MgCdInBi (Pmmm), -1.6% uniaxial strain along [001] by LDA => D(E) averaged from about 0.2 eV below to about 0.2 eV above EF 0.414 states/eV per atom, mean magnitude of the group velocity on the Fermi surface 9.430 10⁵ m/s, E_strained − E_unstrained 0.905 meV per atom, uniaxial stress (tension positive) -0.659 GPa
B2AsSb (P-4m2), -0.75% uniaxial strain along [001] by r²SCAN => atomic volume 16 Å³ per atom
Ag2GaAlO4 (Pmma) by BLYP+D3 => atomic volume 12 Å³ per atom
Hf2SnS2Se4 (P3m1), -2% uniaxial strain along [11-20] by r2SCAN+D3(BJ) => atomic volume 24 Å³ per atom
Mo3S3Se2Te (Cm), -0.75% biaxial strain in the (001) plane by MACE-MPA-0+D3(BJ) (machine-learned potential) => lowest Γ-point phonon frequency excluding acoustic modes (imaginary reported as negative) 98.26 cm-1
LaSc2InN4 (I4/mmm) by GW (G₀W₀@HSE06) => calculated minimum vertical band gap 1.102 eV
SnPt3Se8 (C2/m) by rev-vdW-DF2 => atomic volume 22 Å³ per atom
In2PN (P-4m2) by mBEEF => atomic volume 20 Å³ per atom
CdNbCu4 (F-43m) by r²SCAN => D(E) averaged from about 0.2 eV below to about 0.2 eV above EF 0.811 states/eV per atom
ScSbS3 (R3c) by LDA => atomic volume 22 Å³ per atom
carbon dioxide (P42/mnm), at 6 GPa by HSE06+D3 => calculated VBM–CBM gap 8.5 eV
Li2InGaSe4 (I-42m) by SevenNet-l3i5 (machine-learned potential) => elastic stiffness c44 16.59 GPa, Poisson's ratio (Voigt–Reuss–Hill average) 0.314, longitudinal wave speed cL in a polycrystal 3.491 km/s, vt (polycrystal) 1.818 km/s, elastic Debye temperature θD 206.0 K
BaSrAg2Ge6 (Amm2) by optB88-vdW => E_form -0.3 eV per atom
Ta3In (P4/mmm) by optB88-vdW => elastic Debye temperature θD 277.7 K
Ir3Al5 (P2/m) by PBEsol => D(E) averaged from about 0.2 eV below to about 0.2 eV above EF 0.338 states/eV per atom, Voigt–Reuss–Hill shear modulus 52.40 GPa, Young's modulus (Voigt–Reuss–Hill average) 138.7 GPa, Poisson's ratio (Voigt–Reuss–Hill average) 0.323, longitudinal wave speed cL in a polycrystal 4.609 km/s, vt (polycrystal) 2.355 km/s
LiHg2AlSe4 (I-4), +1% biaxial strain in the (110) plane by HSE06 => calculated VBM–CBM gap 1.8 eV
Y2SiGeO7 (P21/m) by r2SCAN+D3(BJ)-ATM => low-frequency dielectric constant 9
Hf6PtAl2 (P-62m) by PBEsol => E_form -0.5 eV per atom
Sr2Au2ZnSi5 (Amm2) by r²SCAN => D(E) averaged from about 0.4 eV below to about 0.4 eV above EF 0.322 states/eV per atom, Voigt–Reuss–Hill shear modulus 37.22 GPa, Young's modulus (Voigt–Reuss–Hill average) 96.60 GPa, maximum zone-centre phonon frequency ω_max of the modelled cell 351.0 cm-1, Poisson's ratio (Voigt–Reuss–Hill average) 0.298, longitudinal wave speed cL in a polycrystal 4.450 km/s
Ca2AuAl7 (P4mm) by PET-OMAD-S (machine-learned potential) => elastic stiffness c44 32.83 GPa, Poisson's ratio (Voigt–Reuss–Hill average) 0.292, longitudinal wave speed cL in a polycrystal 5.242 km/s, vt (polycrystal) 2.843 km/s, elastic Debye temperature θD 346.6 K
WFe2Ni (I4/mmm) by PET-OMat-S (machine-learned potential) => atomic volume 12 Å³ per atom
YB2C2 (I4/mcm) by PBEsol => atomic volume 10 Å³ per atom
YIr2Sn (I4/mmm) by MACE-MPA-0 (machine-learned potential) => E_form -0.5 eV per atom
Ba2Zn4Al2SiGe (Amm2), -0.75% uniaxial strain along [001] by PBEsol => D(E) averaged from about 0.2 eV below to about 0.2 eV above EF 0.367 states/eV per atom, E_strained − E_unstrained 0.268 meV per atom, uniaxial stress (tension positive) -0.573 GPa
HfNb2Mo3 (Amm2), on the lattice of TiNb2Mo3 by r²SCAN => mean nearest-neighbour (NN) spacing 2.693 Å, mean distance between the hafnium site and the 14 closest atoms 2.987 Å
ScPt2Si2 (I4/mmm) by PBEsol => atomic volume 16 Å³ per atom
NaAgAu2Se2 (C2/m) by PBEsol => E_form -0.3 eV per atom
AlRhF6 (R-3) by HISS+SOC => calculated VBM–CBM gap 5.7 eV
rock-salt calcium selenide (Fm-3m) by r²SCAN => atomic volume 26 Å³ per atom
half-Heusler HfCoBi (F-43m) by PET-OMat-S (machine-learned potential) => longitudinal wave speed cL in a polycrystal 4.117 km/s, vt (polycrystal) 2.350 km/s, elastic Debye temperature θD 287.2 K
Mg3NCl2I (Pm) by LDA (remark: doubtful: it includes the strain energy of another functional's geometry) => E_form -1.4 eV per atom
KBa2TaO5 (Immm) by r²SCAN (remark: doubtful) => CBM effective mass 1.55 m_e